| Formula | Space group | System | Functional | net spin magnetization integrated over the cell [μ_B] | Highest spin moment of any atom [μ_B] |
|---|---|---|---|---|---|
| SrTl2SnCl6 | R3 | Pb substituting for Tl (site 2 of 2), 1 in 8 | r²SCAN | 1 | 0.185 |